Compound; Case; Method; Remark; Top optical phonon [cm⁻¹]
wurtz-kesterite Cu2ZnSiS4; +2% [100] uniaxial strain, lateral dimensions fixed; PBEsol; without LO-TO splitting; 491